First-principles data

According to PBEsol, Na2AuPO4 in I-42m has an energy of formation of -1.66 eV/atom. At the SevenNet-l3i5 (machine-learned potential) level, KZrPO$_{5}$ in C2/c (remark: without LO-TO splitting) shows a top optical phonon of 1014 cm-1. According to MS1, wurtzite SiGe in P6$_{3}$mc ((0001) in-plane biaxial strain of +2.4%) has a volume of 22.2 Å³/atom. At the r²SCAN level, Ba$_{4}$SeTe$_{3}$ in Cmmm (remark: doubtful) shows a mean electron mass of 0.39 m_e. According to r²SCAN, BaMg2CdGa in I4mm has a resistivity times mean free path, ρλ (along c) of 15.76 10⁻¹⁶ Ω m². At the MACE-MPA-0 (machine-learned potential) level, ZrNb2C2 in R-3m shows an energy of formation of -0.66 eV/atom. According to r²SCAN, LiIn3P2Se2 in P-4m2 has a volume of 26.0 Å³/atom. At the PET-MAD-S 1.6+D3(BJ) (machine-learned potential) level, NaLiS in F-43m shows a lowest optical phonon at the zone centre (negative if imaginary) of 255.0 cm⁻¹.